PBEsol gives Sn2Si2Ge3C [Cmm2, #35] (remark: doubtful: two programs disagree under PBEsol) a ΔH_mix relative to Sn2Si5C (Cmm2) and Sn2Ge5C (Cmm2) of -31.94 meV/atom.